binary-encounter-Bethe (BEB) theory on G0W0 levels//ωB97X-D3(BJ) run on gaseous Sn(vinyl)4, name: tetravinyltin (remark: not checked against measurements) finished: total electron ionization cross section at 70 eV = 25.5 Å², total electron ionization cross section at 100 eV = 24.3 Å², total electron ionization cross section at 200 eV = 18.8 Å², total electron ionization cross section at 500 eV = 10.8 Å², total electron ionization cross section at 1000 eV = 6.46 Å²
binary-encounter-Bethe (BEB) theory on G0W0 levels//ωB97X-D3(BJ) run on gaseous SnCl2(AsH3), name: (arsine)dichlorotin (remark: not checked against measurements) finished: total electron ionization cross section at 70 eV = 17.0 Å², total electron ionization cross section at 100 eV = 15.8 Å², total electron ionization cross section at 200 eV = 11.6 Å², total electron ionization cross section at 500 eV = 6.42 Å², total electron ionization cross section at 1000 eV = 3.79 Å²
binary-encounter-Bethe (BEB) theory on G0W0 levels//ωB97X-D3(BJ) run on gaseous Ta(NtBu)Cl3, name: (tert-butylimido)trichlorotantalum (remark: not checked against measurements) finished: total electron ionization cross section at 70 eV = 28.1 Å², total electron ionization cross section at 100 eV = 27.1 Å², total electron ionization cross section at 200 eV = 21.2 Å², total electron ionization cross section at 500 eV = 12.3 Å², total electron ionization cross section at 1000 eV = 7.42 Å²
binary-encounter-Bethe (BEB) theory on G0W0 levels//ωB97X-D3(BJ) run on gaseous RuBr4, name: ruthenium tetrabromide (remark: not checked against measurements) finished: total electron ionization cross section at 70 eV = 22.5 Å², total electron ionization cross section at 100 eV = 21.2 Å², total electron ionization cross section at 200 eV = 16.2 Å², total electron ionization cross section at 500 eV = 9.21 Å², total electron ionization cross section at 1000 eV = 5.51 Å²
binary-encounter-Bethe (BEB) theory on G0W0 levels//ωB97X-D3(BJ) run on gaseous AlCl2(dmp), name: dichloro(3-dimethylaminopropyl)aluminium (remark: not checked against measurements) finished: total electron ionization cross section at 70 eV = 26.1 Å², total electron ionization cross section at 100 eV = 25.1 Å², total electron ionization cross section at 200 eV = 19.5 Å², total electron ionization cross section at 500 eV = 11.3 Å², total electron ionization cross section at 1000 eV = 6.77 Å²
binary-encounter-Bethe (BEB) theory on G0W0 levels//ωB97X-D3(BJ) run on gaseous AlMe3(AsH3), name: (arsine)trimethylaluminium (remark: not checked against measurements) finished: total electron ionization cross section at 70 eV = 19.0 Å², total electron ionization cross section at 100 eV = 17.8 Å², total electron ionization cross section at 200 eV = 13.4 Å², total electron ionization cross section at 500 eV = 7.56 Å², total electron ionization cross section at 1000 eV = 4.50 Å²
binary-encounter-Bethe (BEB) theory on G0W0 levels//ωB97X-D3(BJ) run on gaseous MgCp(CF3), name: (cyclopentadienyl)(trifluoromethyl)magnesium (remark: not checked against measurements) finished: total electron ionization cross section at 70 eV = 18.6 Å², total electron ionization cross section at 100 eV = 18.5 Å², total electron ionization cross section at 200 eV = 15.3 Å², total electron ionization cross section at 500 eV = 9.34 Å², total electron ionization cross section at 1000 eV = 5.76 Å²
binary-encounter-Bethe (BEB) theory on G0W0 levels//ωB97X-D3(BJ) run on gaseous SnMe(CF3), name: methyl(trifluoromethyl)tin (remark: not checked against measurements) finished: total electron ionization cross section at 70 eV = 11.9 Å², total electron ionization cross section at 100 eV = 12.0 Å², total electron ionization cross section at 200 eV = 10.0 Å², total electron ionization cross section at 500 eV = 6.20 Å², total electron ionization cross section at 1000 eV = 3.84 Å²
binary-encounter-Bethe (BEB) theory on G0W0 levels//ωB97X-D3(BJ) run on gaseous VO(OH), name: hydroxooxovanadium (remark: not checked against measurements) finished: total electron ionization cross section at 70 eV = 7.92 Å², total electron ionization cross section at 100 eV = 8.05 Å², total electron ionization cross section at 200 eV = 6.92 Å², total electron ionization cross section at 500 eV = 4.36 Å², total electron ionization cross section at 1000 eV = 2.73 Å²
binary-encounter-Bethe (BEB) theory on G0W0 levels//ωB97X-D3(BJ) run on gaseous Pt(MeCp)HMe2, name: hydridodimethyl(methylcyclopentadienyl)platinum (remark: not checked against measurements) finished: total electron ionization cross section at 70 eV = 29.7 Å², total electron ionization cross section at 100 eV = 28.7 Å², total electron ionization cross section at 200 eV = 22.6 Å², total electron ionization cross section at 500 eV = 13.2 Å², total electron ionization cross section at 1000 eV = 7.97 Å²
binary-encounter-Bethe (BEB) theory on G0W0 levels//ωB97X-D3(BJ) run on gaseous SbCl2(NEtMe), name: dichloro(ethylmethylamido)antimony (remark: not checked against measurements) finished: total electron ionization cross section at 70 eV = 22.6 Å², total electron ionization cross section at 100 eV = 21.6 Å², total electron ionization cross section at 200 eV = 16.7 Å², total electron ionization cross section at 500 eV = 9.54 Å², total electron ionization cross section at 1000 eV = 5.72 Å²
binary-encounter-Bethe (BEB) theory on G0W0 levels//ωB97X-D3(BJ) run on gaseous SnCl2(NH2), name: amidodichlorotin (remark: not checked against measurements) finished: total electron ionization cross section at 70 eV = 13.7 Å², total electron ionization cross section at 100 eV = 13.0 Å², total electron ionization cross section at 200 eV = 9.89 Å², total electron ionization cross section at 500 eV = 5.61 Å², total electron ionization cross section at 1000 eV = 3.35 Å²